With r2SCAN+rVV10, we obtain for the interface between Pt (001) and Zr-terminated orthorhombic perovskite-structured SrZrO₃ (101) (remark: this method failed a lab check: a work of adhesion's change between two substrates) a work of separation of 1.73 J/m^2, a work of adhesion (capped at twice the metal surface energy) of 1.73 J/m^2 and a Young–Dupré contact angle of 108 deg. Calculations on the CoSi₂–Si (110) interface, with interfacial Al with r2SCAN with HSE06 band edges (remark: this method failed its lab check) yield an electron barrier height of 0.52 eV and a hole barrier height of 0.60 eV. With r2SCAN+rVV10, we obtain for GaSb (110)/CuAlTe₂ (110) (remark: this method missed its lab check) a CBO (GaSb relative to CuAlTe₂) of -0.86 eV. Calculations on rhombohedral Ga₂O₃ (01-12) on top of Nb (100) with r2SCAN+rVV10 (remark: carriers leaked into the film; an idealized interface; this method failed its lab check) yield a relaxed-ion inverse interface capacitance of -1.4 m²/F and an interface contribution to EOT (relaxed ions) of -0.5 angstrom. Calculations on Er substituting for Ni at the NiSi(010)/Si(001) interface (1.69×10¹⁴ atoms/cm²) with DFT-HSE06 (remark: another sort of site lies lower; a lone dopant may differ; an idealized interface; the same calculation in r2SCAN failed its lab check) yield an impurity segregation energy (interface minus bulk NiSi) of -2.11 eV. Calculations on R-3m La2GeI2(0001) on R-3m Bi4Te3(10-14) with r2SCAN+rVV10 yield a work of separation of 0.19 J/m^2, a minimum distance across the interface d_min of 3.87 angstrom and an interface dipole barrier of 0.37 eV. Calculations on In0.6875Al0.25Ga0.0625P/Si0.125Ge0.875 on Ge(110) with HSE06+SOC (remark: this method failed a lab check: barrier for electrons) yield a CBO (Si₀.₁₂₅Ge₀.₈₇₅ relative to In₀.₆₈₇₅Al₀.₂₅Ga₀.₀₆₂₅P) of -0.324 eV. With r2SCAN+rVV10, we obtain for Zr (0001) on top of YPt₃ (111) a work of separation of 4.31 J/m^2, a minimum distance across the interface d_min of 2.63 angstrom and a V_CPD of -0.08 eV.